compound & space group & case & method & remark & isotropic component of the aluminum-27 hyperfine interaction [MHz] & ²⁷Al anisotropic hyperfine constant b (A∥ = a + 2b) [MHz] \\
\hline
aluminum nitride (AlN) & - & hydrogen interstitial complexed with the aluminum vacancy, charge -1, spin 1/2, about Cs symmetry, nucleus: Al with 4 N at 1.87 to 1.90 Å, 1.87 Å from the atom with the most spin & HSE06 & the isotropic part lacks core polarization & -27.9 & 1.16 \\
α-Al$_{2}$O$_{3}$ & R$\bar{3}$c & gallium at the aluminum position, charge +1, spin 1/2, about C1 symmetry, nucleus: Al with 6 O at 1.82 to 2.00 Å, 1.85 Å from the atom with the most spin & PBEsol on HSE06 geometries & the isotropic part lacks core polarization & -16.4 & 0.40 \\